Compound & Symmetry & System & Theory & Result & expt. \\
\hline
orthorhombic Ni5Pt & Cmmm & ferromagnetic order & PBE & unit-cell parameter a 3.620 Å; b lattice parameter 10.78 Å; lattice parameter c 3.616 Å; ρ 11.50 g/cm^3; average nearest-neighbour interatomic distance 2.509 Å & - \\
monoclinic ZnCdS2 & Cm & - & PBEsol & unit-cell parameter a 14.58 Å; b lattice parameter 3.935 Å; lattice parameter c 6.882 Å; ρ 4.588 g/cm^3; average nearest-neighbour interatomic distance 2.374 Å; β angle of the conventional unit cell 117.5 ° & - \\
orthorhombic CdCaSbI & Pmm2 & under 1 GPa & PBE & unit-cell parameter a 4.959 Å; b lattice parameter 5.403 Å; lattice parameter c 6.274 Å; ρ 3.962 g/cm^3; average nearest-neighbour interatomic distance 2.897 Å; mean Sb-site bond distance (CN = 4) 2.891 Å & - \\
tetragonal chromium nitride & I4/mmm & - & PBEsol & unit-cell parameter a 2.884 Å; lattice parameter c 4.059 Å; ρ 6.492 g/cm^3; average nearest-neighbour interatomic distance 2.030 Å; distance from nitrogen to the closest atom in its first coordination shell 2.030 Å; first-shell N bond distance (max.) 2.039 Å & CrN (fcc, Fm-3m): density 6.14 g/cm³ \\
NaH6TeO6F & R3 & - & PBE & unit-cell parameter a 6.125 Å; lattice parameter c 13.50 Å; ρ 3.084 g/cm^3; average nearest-neighbour interatomic distance 1.202 Å; distance from fluorine to the closest atom in its first coordination shell 1.504 Å; first-shell F bond distance (max.) 1.504 Å & - \\
orthorhombic dinickel germanide & Pnma & (010) in-plane biaxial strain of +0.75% & PBE & unit-cell parameter a 5.197 Å; b lattice parameter 3.809 Å; lattice parameter c 7.328 Å; ρ 8.701 g/cm^3; average nearest-neighbour interatomic distance 2.392 Å; distance from nickel to the closest atom in its first coordination shell 2.376 Å & - \\
AuCuSn2 & Pnnm & -1% uniaxial strain along [001] & PBE & unit-cell parameter a 5.331 Å; b lattice parameter 7.462 Å; lattice parameter c 4.349 Å; ρ 9.560 g/cm^3; average nearest-neighbour interatomic distance 2.719 Å; distance from gold to the closest atom in its first coordination shell 2.665 Å & - \\
wurtzite gallium antimonide & P63mc & under 1 GPa & PBEsol & unit-cell parameter a 4.279 Å; lattice parameter c 7.052 Å; ρ 5.687 g/cm^3; average nearest-neighbour interatomic distance 2.625 Å; distance from antimony to the closest atom in its first coordination shell 2.625 Å; first-shell Sb bond distance (max.) 2.637 Å & GaSb (sphalerite, F-43m) at ambient pressure: density 5.619 g/cm³ \\
HfNiSi4 & P2/c & at 6 GPa & PBEsol & unit-cell parameter a 5.644 Å; b lattice parameter 4.738 Å; lattice parameter c 6.168 Å; ρ 7.038 g/cm^3; average nearest-neighbour interatomic distance 2.393 Å; distance from nickel to the closest atom in its first coordination shell 2.317 Å & - \\
tetragonal In2Sc3N5 & I4/mmm & (001) in-plane biaxial strain of +1% & PBE & unit-cell parameter a 3.277 Å; lattice parameter c 22.85 Å; ρ 5.883 g/cm^3; average nearest-neighbour interatomic distance 2.248 Å; distance from nitrogen to the closest atom in its first coordination shell 2.187 Å; first-shell N bond distance (max.) 2.361 Å & - \\
Hg2SeTe & R3m & at 3 GPa & PBEsol & unit-cell parameter a 4.395 Å; lattice parameter c 21.54 Å; ρ 8.402 g/cm^3; average nearest-neighbour interatomic distance 2.651 Å; distance from mercury to the closest atom in its first coordination shell 2.606 Å; first-shell Hg bond distance (max.) 2.768 Å & - \\
monoclinic NiPtGe & Pm & -2% uniaxial deformation along [001] & PBEsol & unit-cell parameter a 6.197 Å; b lattice parameter 3.550 Å; lattice parameter c 6.254 Å; ρ 13.34 g/cm^3; average nearest-neighbour interatomic distance 2.370 Å; distance from platinum to the closest atom in its first coordination shell 2.390 Å & - \\
In2GaSb3 & Imm2 & - & PBEsol & unit-cell parameter a 4.502 Å; b lattice parameter 13.51 Å; lattice parameter c 6.369 Å; ρ 5.700 g/cm^3; average nearest-neighbour interatomic distance 2.704 Å; distance from antimony to the closest atom in its first coordination shell 2.647 Å & - \\
Mn2FeTe3 & R-3c & +1.5% biaxial strain in the (0001) plane & PBEsol & unit-cell parameter a 7.211 Å; lattice parameter c 15.61 Å; ρ 7.773 g/cm^3; average nearest-neighbour interatomic distance 2.637 Å; distance from tellurium to the closest atom in its first coordination shell 2.705 Å; first-shell Te bond distance (max.) 2.775 Å & - \\
Pb3Mn2O6 & R-3c & - & PBE+U & unit-cell parameter a 9.964 Å; lattice parameter c 11.07 Å & - \\
γ-CuTi & P4/nmm & - & PBE & unit-cell parameter a 3.127 Å; lattice parameter c 5.925 Å; ρ 6.388 g/cm^3; average nearest-neighbour interatomic distance 2.609 Å & a = 3.118, c = 5.921 Å (θ-CuTi); CuTi (amorphous): density 6.25 g/cm³ \\
FeSi-type RuGe & - & - & PBEsol & unit-cell parameter a 4.831 Å; ρ 10.23 g/cm^3; average nearest-neighbour interatomic distance 2.448 Å; distance from germanium to the closest atom in its first coordination shell 2.448 Å; first-shell Ge bond distance (max.) 3.003 Å & a = 4.85 Å (cubic) \\
tetragonal InCaRbP2 & P-4m2 & - & PBEsol & unit-cell parameter a 4.618 Å; lattice parameter c 7.798 Å; ρ 3.018 g/cm^3; average nearest-neighbour interatomic distance 2.855 Å & - \\
tetragonal PtFe6Ge & P4/mmm & -0.8% uniaxial deformation along [001] & PBE & unit-cell parameter a 3.778 Å; lattice parameter c 6.979 Å; ρ 10.05 g/cm^3; average nearest-neighbour interatomic distance 2.552 Å; distance from iron to the closest atom in its first coordination shell 2.532 Å; first-shell Fe bond distance (max.) 2.671 Å & - \\
trigonal AgNiCo2 & P3m1 & -0.5% uniaxial deformation along [0001] & PBEsol & unit-cell parameter a 2.578 Å; lattice parameter c 16.75 Å; ρ 9.796 g/cm^3; average nearest-neighbour interatomic distance 2.465 Å; distance from silver to the closest atom in its first coordination shell 2.578 Å; first-shell Ag bond distance (max.) 2.734 Å & - \\
hexagonal GaAuHf & P-6m2 & - & PBE & unit-cell parameter a 4.481 Å; lattice parameter c 6.310 Å; ρ 13.48 g/cm^3; average nearest-neighbour interatomic distance 2.724 Å & - \\
monoclinic scandium tantalate & P21 & - & PBEsol & unit-cell parameter a 4.999 Å; b lattice parameter 5.059 Å; lattice parameter c 5.202 Å; ρ 7.424 g/cm^3; average nearest-neighbour interatomic distance 2.013 Å; β angle of the conventional unit cell 99.71 ° & - \\
rhombohedral gallium phosphide & R-3m & - & r²SCAN & unit-cell parameter a 3.841 Å; lattice parameter c 19.11 Å; ρ 4.111 g/cm^3; average nearest-neighbour interatomic distance 2.288 Å & GaP (zincblende, F-43m): density 4.13 g/cm³ (300 K) \\
Sn3Ge3As8 & R-3m & - & r²SCAN & unit-cell parameter a 7.953 Å; lattice parameter c 18.82 Å; ρ 5.669 g/cm^3; average nearest-neighbour interatomic distance 2.569 Å; distance from germanium to the closest atom in its first coordination shell 2.478 Å; first-shell Ge bond distance (max.) 2.631 Å & - \\
orthorhombic GeSi11 & Pmm2 & - & PBE & unit-cell parameter a 3.889 Å; b lattice parameter 11.67 Å; lattice parameter c 5.490 Å; ρ 2.542 g/cm^3; average nearest-neighbour interatomic distance 2.374 Å & - \\
monoclinic CrCsP2Se7 & C2 & +1% uniaxial deformation along [100] & PBE & unit-cell parameter a 9.320 Å; b lattice parameter 10.27 Å; lattice parameter c 7.428 Å; ρ 3.779 g/cm^3; average nearest-neighbour interatomic distance 2.397 Å; distance from chromium to the closest atom in its first coordination shell 2.542 Å & - \\
cubic PdCs2F6 & Fm-3m & - & r²SCAN & unit-cell parameter a 8.985 Å; ρ 4.452 g/cm^3; average nearest-neighbour interatomic distance 2.207 Å; distance from palladium to the closest atom in its first coordination shell 1.925 Å; first-shell Pd bond distance (max.) 1.925 Å & a = 9.01 Å (cubic) \\
trigonal CrNb4TaN6 & P3m1 & -0.8% uniaxial deformation along [11-20] & r²SCAN & unit-cell parameter a 2.924 Å; lattice parameter c 16.94 Å; ρ 9.166 g/cm^3; average nearest-neighbour interatomic distance 2.184 Å; distance from niobium to the closest atom in its first coordination shell 2.200 Å; first-shell Nb bond distance (max.) 2.230 Å & - \\
Mn2OS & P-6m2 & at 10 GPa & PBEsol & unit-cell parameter a 2.903 Å; lattice parameter c 5.485 Å; ρ 6.550 g/cm^3; average nearest-neighbour interatomic distance 2.149 Å; mean Mn-site bond distance (CN = 6) 2.166 Å & - \\
In5GaN6 & Pmm2 & - & PBE & unit-cell parameter a 3.503 Å; b lattice parameter 10.56 Å; lattice parameter c 4.964 Å; ρ 6.582 g/cm^3; average nearest-neighbour interatomic distance 2.112 Å; distance from nitrogen to the closest atom in its first coordination shell 1.981 Å & - \\
rhombohedral CdMgSSe & R3m & -2.4% uniaxial deformation along [0001] & PBEsol & unit-cell parameter a 4.194 Å; lattice parameter c 19.79 Å; ρ 4.094 g/cm^3; average nearest-neighbour interatomic distance 2.483 Å; distance from sulfur to the closest atom in its first coordination shell 2.423 Å; first-shell S bond distance (max.) 2.538 Å & - \\
LiAgCl2 & R-3m & -0.8% uniaxial strain along [1-100] & PBEsol & unit-cell parameter a 3.701 Å; lattice parameter c 18.52 Å; ρ 4.189 g/cm^3; average nearest-neighbour interatomic distance 2.595 Å; distance from silver to the closest atom in its first coordination shell 2.715 Å; first-shell Ag bond distance (max.) 2.722 Å & - \\